Simulation summary

We ran PBEsol on Mn$_2$MoN [R3m, #160] and found that its density ρ is 8.775 g/cm3, its nearest-neighbor distance averaged over all atoms is 2.124 angstrom, its lattice parameter a is 2.649 angstrom, its cell parameter along the c axis is 20.54 angstrom and its shortest interatomic distance involving Mo is 2.649 angstrom.
When Al$_3$As$_4$Bi$_3$In$_4$ [R3m, #160] is calculated with r2SCAN, the density ρ is 5.812 g/cm3, the nearest-neighbor distance averaged over all atoms is 2.630 angstrom, the lattice parameter a is 4.376 angstrom, the cell parameter along the c axis is 75.82 angstrom and the ⟨d⟩ from the Bi site to its 4 NNs is 2.795 angstrom.
When Fe$_3$NbTe$_4$ [P-43m, #215] is calculated with PBEsol, the density ρ is 6.535 g/cm3, the nearest-neighbor distance averaged over all atoms is 2.606 angstrom, the lattice parameter a is 5.807 angstrom and the ⟨d⟩ from the Fe site to its 6 NNs is 2.695 angstrom.
When ordered CaTe$_{0.75}$S$_{0.25}$ [Pm-3m, #221] is calculated with r2SCAN, the density ρ is 3.920 g/cm3, the nearest-neighbor distance averaged over all atoms is 3.123 angstrom, the lattice parameter a is 6.246 angstrom and the ⟨d⟩ from the Ca site to its 6 NNs is 3.123 angstrom.
We ran r2SCAN on BaBiPS$_4$ [C2/m, #12] and found that its density ρ is 4.556 g/cm3, its nearest-neighbor distance averaged over all atoms is 2.371 angstrom, its lattice parameter a is 14.45 angstrom, its length of lattice vector b is 6.611 angstrom, its cell parameter along the c axis is 7.865 angstrom and its interaxial angle β in the conventional cell is 101.3 degrees.
We ran r2SCAN+D3(BJ) on TiSn2NbTe8 [P3m1] and found that its density ρ is 6.473 g/cm3, its nearest-neighbor distance averaged over all atoms is 2.863 angstrom, its lattice parameter a is 3.930 angstrom, its cell parameter along the c axis is 26.83 angstrom and its ⟨d⟩ from the Te site to its 3 NNs is 2.864 angstrom.
When BIn$_5$Sb$_6$ [C222, #21] is calculated with r2SCAN, the density ρ is 5.727 g/cm3, the nearest-neighbor distance averaged over all atoms is 2.628 angstrom, the lattice parameter a is 6.335 angstrom, the length of lattice vector b is 18.97 angstrom, the cell parameter along the c axis is 6.348 angstrom and the ⟨d⟩ from the B site to its 4 NNs is 2.358 angstrom.
We ran r2SCAN on Mo$_4$Nb$_2$W [R3m, #160] and found that its density ρ is 10.66 g/cm3, its nearest-neighbor distance averaged over all atoms is 2.696 angstrom, its lattice parameter a is 3.046 angstrom, its cell parameter along the c axis is 43.81 angstrom and its ⟨d⟩ from the W site to its 12 NNs is 2.891 angstrom.
When KS$_3$ [C2, #5] is calculated with PBEsol, the density ρ is 1.908 g/cm3, the nearest-neighbor distance averaged over all atoms is 2.322 angstrom, the lattice parameter a is 12.27 angstrom, the length of lattice vector b is 6.066 angstrom, the cell parameter along the c axis is 6.330 angstrom and the interaxial angle β in the conventional cell is 90.43 degrees. In experiments on KS3 (phase not stated), the density is 2.287 g/cm³ (X-ray density).
We ran r2SCAN on Zr2SnB [R-3m] and found that its density ρ is 6.663 g/cm3, its nearest-neighbor distance averaged over all atoms is 2.576 angstrom, its lattice parameter a is 3.479 angstrom, its cell parameter along the c axis is 22.26 angstrom and its ⟨d⟩ from the Sn site to its 6 NNs is 3.144 angstrom.
When AuCuNi$_2$Sn$_4$ [P312, #149] is calculated with r2SCAN, the density ρ is 9.466 g/cm3, the nearest-neighbor distance averaged over all atoms is 2.580 angstrom, the lattice parameter a is 7.051 angstrom and the cell parameter along the c axis is 10.42 angstrom.
We ran PBEsol on AlFe$_3$Nb$_2$ [P4/mmm, #123] and found that its density ρ is 8.045 g/cm3, its nearest-neighbor distance averaged over all atoms is 2.559 angstrom, its lattice parameter a is 2.978 angstrom, its cell parameter along the c axis is 8.851 angstrom and its ⟨d⟩ from the Nb site to its 8 NNs is 2.582 angstrom.
When As$_2$BeC [I-42d, #122] is calculated with r2SCAN, the density ρ is 4.641 g/cm3, the nearest-neighbor distance averaged over all atoms is 2.067 angstrom, the lattice parameter a is 8.425 angstrom, the cell parameter along the c axis is 6.890 angstrom and the average distance from the As site to the atoms in its nearest-neighbour shell is 2.040 angstrom.
When Li4Si2S5O [Cm] is calculated with HSE06, the density ρ is 2.001 g/cm3, the nearest-neighbor distance averaged over all atoms is 2.088 angstrom, the lattice parameter a is 6.562 angstrom, the length of lattice vector b is 11.36 angstrom, the cell parameter along the c axis is 6.544 angstrom and the interaxial angle β in the conventional cell is 117.7 degrees.
We ran HSE06 on rock salt aluminum nitride (-1.5% uniaxial strain parallel to [001]) and found that its density ρ is 4.184 g/cm3, its nearest-neighbor distance averaged over all atoms is 1.985 angstrom, its minimum first-shell coordination distance d$_{min}$ of Al is 1.985 angstrom, its maximum distance from Al to its first-shell neighbors is 2.024 angstrom and its mean transverse strain ε$_{trans}$ is 0.431 %. Experiment gives unstrained AlN (point group 6mm, P63mc) a density of 3.26 g/cm³.
We ran PBEsol on Ni$_7$PdPtRu$_3$ [Pmmm, #47] and found that its density ρ is 11.78 g/cm3, its nearest-neighbor distance averaged over all atoms is 2.507 angstrom, its lattice parameter a is 3.654 angstrom, its length of lattice vector b is 3.654 angstrom, its cell parameter along the c axis is 10.72 angstrom and its ⟨d⟩ from the Ru site to its 12 NNs is 2.566 angstrom.
When CoGeIrSi$_3$ [R3m, #160] is calculated with r2SCAN, the density ρ is 7.851 g/cm3, the nearest-neighbor distance averaged over all atoms is 2.319 angstrom, the lattice parameter a is 3.796 angstrom, the cell parameter along the c axis is 20.75 angstrom and the ⟨d⟩ from the Ir site to its 8 NNs is 2.535 angstrom.
When Ga$_3$GeNa$_4$ [Pmm2, #25] is calculated with r2SCAN, the density ρ is 2.946 g/cm3, the nearest-neighbor distance averaged over all atoms is 2.754 angstrom, the lattice parameter a is 4.278 angstrom, the length of lattice vector b is 4.802 angstrom and the ⟨d⟩ from the Na site to its 7 NNs is 3.254 angstrom.
We ran r2SCAN on Hf2Zr2Pt3Au [Pmm2] and found that its density ρ is 14.39 g/cm3 and its nearest-neighbor distance averaged over all atoms is 2.748 angstrom.
When AsSSc$_2$ [R-3m, #166] is calculated with r2SCAN, the density ρ is 4.273 g/cm3, the nearest-neighbor distance averaged over all atoms is 2.672 angstrom, the lattice parameter a is 3.783 angstrom, the cell parameter along the c axis is 18.52 angstrom and the ⟨d⟩ from the As site to its 6 NNs is 2.679 angstrom.
When F$_2$H$_{18}$N$_2$PdSn$_6$ [C2/m, #12] (6 GPa) is calculated with r2SCAN+rVV10, the density ρ is 4.782 g/cm3, the nearest-neighbor distance averaged over all atoms is 1.589 angstrom, the minimum first-shell coordination distance d$_{min}$ of Sn is 1.694 angstrom, the maximum distance from Sn to its first-shell neighbors is 1.705 angstrom and the dilatation ΔV/V is -28.91 %.
We ran PBEsol on AgGa5 [I4/mcm] and found that its density ρ is 7.008 g/cm3, its nearest-neighbor distance averaged over all atoms is 2.615 angstrom, its lattice parameter a is 6.430 angstrom, its cell parameter along the c axis is 10.46 angstrom and its average distance from the Ga site to the atoms in its nearest-neighbour shell is 2.853 angstrom.
We ran PBEsol on GeO2 [I41/amd] and found that its density ρ is 5.508 g/cm3, its nearest-neighbor distance averaged over all atoms is 1.878 angstrom, its lattice parameter a is 3.722 angstrom, its cell parameter along the c axis is 9.106 angstrom and its ⟨d⟩ from the Ge site to its 6 NNs is 1.895 angstrom. In the lab, GeO2 (phase not stated) shows a density of 4.28 g/cm³.
When CeCoNiP$_2$ [P4/nmm, #129] is calculated with PBEsol, the density ρ is 7.553 g/cm3, the nearest-neighbor distance averaged over all atoms is 2.399 angstrom, the lattice parameter a is 3.967 angstrom, the cell parameter along the c axis is 8.933 angstrom and the average distance from the P site to the atoms in its nearest-neighbour shell is 2.270 angstrom.
We ran r2SCAN on Sc2HfAs3 [I4/mmm] and found that its density ρ is 6.777 g/cm3, its nearest-neighbor distance averaged over all atoms is 2.708 angstrom, its lattice parameter a is 3.849 angstrom, its cell parameter along the c axis is 16.32 angstrom and its ⟨d⟩ from the Hf site to its 6 NNs is 2.713 angstrom.
We ran rVV10 on C$_{23}$H$_{11}$F$_5$Se$_2$S$_2$ [P-1, #2] and found that its density ρ is 2.003 g/cm3, its nearest-neighbor distance averaged over all atoms is 1.291 angstrom, its length of lattice vector b is 10.31 angstrom and its ⟨d⟩ from the Se site to its 2 NNs is 2.008 angstrom.
When PdRh$_5$ [P-3m1, #164] is calculated with PBEsol, the density ρ is 12.57 g/cm3, the nearest-neighbor distance averaged over all atoms is 2.660 angstrom, the lattice parameter a is 2.683 angstrom, the cell parameter along the c axis is 13.15 angstrom and the ⟨d⟩ from the Rh site to its 12 NNs is 2.679 angstrom.
We ran r2SCAN+D3(BJ) on Nb3VS10 [Pm] and found that its density ρ is 3.449 g/cm3, its nearest-neighbor distance averaged over all atoms is 2.240 angstrom, its lattice parameter a is 7.805 angstrom, its length of lattice vector b is 4.650 angstrom, its cell parameter along the c axis is 8.630 angstrom and its interaxial angle β in the conventional cell is 91.40 degrees.
We ran PBEsol on CaGaPd [P2$_1$/c, #14] and found that its density ρ is 5.947 g/cm3, its nearest-neighbor distance averaged over all atoms is 2.650 angstrom, its lattice parameter a is 5.887 angstrom, its length of lattice vector b is 5.717 angstrom, its cell parameter along the c axis is 7.827 angstrom and its interaxial angle β in the conventional cell is 113.6 degrees.
When Cd$_2$InKS$_4$ [I-42m, #121] is calculated with PBEsol, the density ρ is 3.920 g/cm3, the nearest-neighbor distance averaged over all atoms is 2.545 angstrom, the lattice parameter a is 6.473 angstrom, the cell parameter along the c axis is 10.25 angstrom and the ⟨d⟩ from the K site to its 4 NNs is 2.977 angstrom.
We ran PBEsol on BaGd$_2$Se$_3$ [P-3m1, #164] (remark: not the ground state) and found that its density ρ is 7.093 g/cm3, its nearest-neighbor distance averaged over all atoms is 2.953 angstrom, its lattice parameter a is 4.190 angstrom, its cell parameter along the c axis is 10.60 angstrom and its ⟨d⟩ from the Gd site to its 6 NNs is 2.906 angstrom.
We ran r2SCAN on Cd$_2$Mg$_3$Pd$_4$ [P-3m1, #164] and found that its density ρ is 7.969 g/cm3, its nearest-neighbor distance averaged over all atoms is 2.717 angstrom, its lattice parameter a is 4.527 angstrom, its cell parameter along the c axis is 8.492 angstrom and its ⟨d⟩ from the Cd site to its 14 NNs is 2.967 angstrom.